Calculated properties

Q: What does r²SCAN+rVV10 give for neutral antisite Hg on the Si sublattice in Li$_{2}$HgSiSe$_{4}$ (I-42m, No. 121) (32-atom cell, from the pure elements)?
A: The energy of formation is 3.48 eV.

Q: What does DFT (PBEsol) give for substitutional Pb on the Ru site in B2 VRu (1 in 16)?
A: The DOS near E$_{F}$ (about ±0.4 eV) is 1.556 states/eV per atom.

Q: What does SOGGA11 give for Al substituting for Sn in Ti2ZnSn (P4/mmm) (1 in 8)?
A: The DOS near E$_{F}$ (about ±0.4 eV) is 0.884 states/eV per atom.

Q: What does HISS give for substitutional Cd on the Zn site (site 2 of 4) in ordered ZnS$_{0.875}$Se$_{0.125}$ (P-4m2, No. 115) (12.5% Cd)?
A: The theoretical largest energy gap near the Fermi level is 3.365 eV and the theoretical highest occupied to lowest unoccupied eigenvalue gap is 3.365 eV.

Q: What does optB86b-vdW give for Ag$_{2}$Cu$_{3}$Al$_{8}$(110) surface (Cmmm, No. 65) (20.5 Å film) (remark: doubtful: it includes the strain energy of another functional's geometry)?
A: The surface energy per unit area is 1.15 J/m².

Q: What does hybrid DFT (HSE06) give for Nb$_{4}$V$_{2}$Mo$_{3}$(11-20) surface (P-3m1, No. 164) (9.0 Å film) (remark: doubtful: it includes the strain energy of another functional's geometry)?
A: The surface energy per unit area is 2.65 J/m².

Q: What does MS1 give for KAg$_{2}$SbSe$_{4}$(100) surface (I-42m, No. 121) (17.5 Å film) (remark: doubtful: the cells may differ in a second way, such as a distortion that only some of them made, so their differences needn't come from the stated change)?
A: The theoretical direct band gap is 0.711 eV.

Task: estimate the DFT (LDA) result for WPt (Amm2, No. 38).
Answer: DOS near E$_{F}$ (about ±0.4 eV) 0.611 states/eV per atom

Task: estimate the hybrid DFT (HSE06) result for VOF (vanadium(III) oxyfluoride) (P4$_{1}$2$_{1}$2, No. 92).
Answer: magnetic moment 0.67 μ_B/atom

Task: estimate the hybrid DFT (HSE06) result for a neutral vacant Nb site (site 3 of 5) in Nb$_{14}$WZn (P4/mmm, No. 123) (32-atom cell, from the pure elements) (remark: doubtful: it includes the strain energy of another functional's geometry).
Answer: energy of formation 2.37 eV

Task: estimate the SCAN+rVV10 result for a film, in (10-10) orientation, of Fe$_{2}$Ge (about 11 Å thick, with Pt for the outermost Fe).
Answer: electron work function 5.12 eV

Task: estimate the DFT (r2SCAN) result for Y$_{2}$NiF$_{8}$(110) surface (C2/m, No. 12) (5.5 Å film).
Answer: electron affinity (EA) 2.31 eV